First-principles data

the reaction SiH4* → SiH3* + H* on Mo(110) precovered with 3.6 Br per nm², 1.12 nm² cell; RPBE//rev-vdW-DF2 (remark: an adsorbed state may be short-lived); reverse activation barrier from the separately adsorbed products 0.56 eV
the reaction Ru(PF3)* → Ru* + PF3* on Ru(0001) precovered with 9.8 O per nm², 1.02 nm² cell; rev-vdW-DF2 (remark: this method missed its lab check on clean surfaces' barriers; the layer rearranges into a higher form than its reference, and a lower one may exist; the barrier may be too high, as the path starts above the reactants' lowest state; the saddle has no imaginary mode on a rigid slab); reverse activation barrier from the separately adsorbed products 1.13 eV
the reaction OH* → H* + O* on Rh(111) precovered with 9.9 O per nm², 1.01 nm² cell; optB88-vdW//rev-vdW-DF2 (remark: the same calculation in rev-vdW-DF2 missed its lab check on clean surfaces' barriers; the layer rearranges into a higher form than its reference, and a lower one may exist; the search may have missed a lower arrangement of the layer; the products may have a lower form, or attract); reverse activation barrier from the separately adsorbed products 0.63 eV